First-principles data

Crystal; Symmetry; System; Theory; Remark; Result
(11-20) rhombohedral AgBa2Sr surface; R3m; 6.8 Å film; DFT (LDA); -; surface energy per unit area 0.63 J/m²
trigonal Hf3S5Se3Zr; P3m1; neutral vacancy on the sulfur sublattice (VS) (site 5 of 5), 36-atom cell, from the pure elements; DFT-PBEsol; doubtful: it includes the strain energy of another functional's geometry; energy of formation 3.88 eV
(010) orthorhombic GeNbPt surface; Pnma; 3.9 Å film; r2SCAN+SOC; -; DOS near EF (about ±0.2 eV) 0.574 states/eV per atom
monoclinic Cs2U2O7 (cesium diuranate); C2/m; neutral native oxygen interstitial (O_i), 33-atom cell, from the pure elements; MACE-MPA-0 (machine-learned potential); -; energy of formation 0.63 eV
tetragonal Al2Pd5U; I4/mmm; tin replacing aluminum (SnAl), 12.5% Sn; DFT-PBEsol; -; "DOS near EF (about ±0.4 eV) 1.006 states/eV per atom; near-EF spin polarization 73.82 %; total spin magnetic moment of the cell 8.392 Bohr magnetons; maximum local spin moment 1.931 Bohr magnetons"
(001) monoclinic AuCuS3Se surface; P21/m; 15.3 Å film; DFT-PBEsol; -; electron affinity 4.58 eV
tetragonal PdPt2Ti2; P4/mbm; -; EAM (force field); -; B0 136 GPa
rhombohedral Hf2Mg2Pt3; R3m; neutral vacancy on the platinum sublattice (VPt) (site 1 of 3), 28-atom cell; DFT-HSE06; -; calculated E_gap (HOMO-LUMO) 0.000 eV
(11-20) trigonal Co5Pd3 surface; P3m1; 5.2 Å film; DFT-PBEsol; -; work function φ 4.68 eV
tetragonal AlFe2Ti3; P4/mmm; -; BEEF-vdW; -; calculated bandgap energy 0.00 eV
tetragonal Co2FeW; P4/mmm; ruthenium replacing iron (RuFe), 1 in 8; DFT-r2SCAN; -; "a 3.545 Å; cell parameter along the c axis 3.633 Å; ⟨d⟩ from the doped site to its 12 NNs 2.563 Å; relative change in volume per atom 1.136 %"
(010) orthorhombic AuCa2Pt surface; Amm2; 5.8 Å film; DFT-HSE06; doubtful: it includes the strain energy of another functional's geometry; surface energy per unit area 0.92 J/m²
monoclinic NbO4V; C2/m; -; PET-OMat-S (machine-learned potential); -; average volume per atom 13.5 Å³/atom
orthorhombic SnS2 (tin disulfide); Cmc21; -; r2SCAN+D3(BJ); -; average volume per atom 23.0 Å³/atom
hexagonal N5Ti2W3; P-6m2; boron replacing nitrogen (BN) (site 2 of 3), 1 in 20; DFT-HSE06; -; DOS near EF (about ±0.4 eV) 0.148 states/eV per atom
rhombohedral CHf2S; R3m; -; OFR2; -; DOS near EF (about ±0.4 eV) 0.152 states/eV per atom